First-principles data

r2SCAN meta-GGA predicts that HfCoBi₂O₆ (space group P2₁/c) has a largest site-resolved magnetic moment of 2.59 μB, a spontaneous magnetization of 0.00 T and an energy gain of the FM state over the most stable alternative spin configuration of -2 meV per magnetic atom.

DFT (PBE) gives lanthanum sulfide chloride (space group P2₁/c) an E_form of -2.35 eV atom⁻¹.

HSE06 hybrid DFT gives Cs₆SbAs (space group R3̄m) a calculated energy gap of 1.45 eV.

DFT (PBE) predicts that ScCo2 (space group P63/mmc) has a crystal density of 6.61 g/cm³, a formation energy with respect to competing phases of 9 meV per atom, a cohesive energy of the solid of 5.07 eV atom⁻¹ and a N(E_F) of 1.34 per eV per atom.

derived from G₀W₀@HSE06 predicts that Föppl-structure lithium peroxide has a G0W0 correction to the HSE06 band gap of 2.33 eV.

r2SCAN meta-GGA gives RhSrF₆ (space group R3̄) a calculated direct band gap of 0.52 eV.

r²SCAN+rVV10 predicts that Mn₂BaSi₂ (space group I4/mmm) has a largest site-resolved magnetic moment of 3.80 μB, a spontaneous magnetization of 0.00 T, an absolute spin polarisation at the Fermi level of 0.0 % and an energy gain of the FM state over the most stable alternative spin configuration of -176.2 meV per magnetic atom.

r2SCAN meta-GGA predicts that PtSrSi₃ (space group Cmmm) has a net magnetic moment μ of 0.00 μB per atom.

r²SCAN+U gives IrCoSr₂O₆ (space group P1̄) an E_form of -2.03 eV atom⁻¹.

r²SCAN+rVV10 predicts that Sr₄BaO₅ (space group I4/mmm) has a net magnetic moment μ of 0.00 μB per atom.

r2SCAN meta-GGA predicts that Ni₆Mg₂B (space group Fm3̄m) has a crystal density of 6.79 g/cm³, a formation energy with respect to competing phases of 6 meV per atom, a cohesive energy of the solid of 4.40 eV atom⁻¹ and a N(E_F) of 0.78 per eV per atom.

r²SCAN+rVV10 gives Ba(OH)₂·H₂O (space group Pmn2₁) a crystal density of 3.98 g/cm³, a formation energy with respect to competing phases of 37 meV per atom and a cohesive energy of the solid of 4.14 eV atom⁻¹. When Ba(OH)2(H2O) (phase not stated) is measured, the density is 3.743 g/cm³ (powder, relative density).